an additional H atom in a-Ta75Si25 (most stable site in one supercell, with Ta atoms at 1.99, 2.02, 2.07 and 2.11 Å) was studied in r²SCAN (remark: a learned potential made the glass), where its Bader charge of H equals -0.63 e, its rough partial volume of H equals 1.7 Å³ and its largest displacement of a host atom (one of Ta) equals 0.07 Å. Within r²SCAN, a single H substituting for one O in amorphous In–Y oxide of composition In:Y = 5:1 (q = 0, d(H–In) = 1.81 Å, 2.08 Å, d_min(H···O) = 2.50 Å) (remark: a learned potential made the glass) is found to have a Bader charge of H of -0.44 e.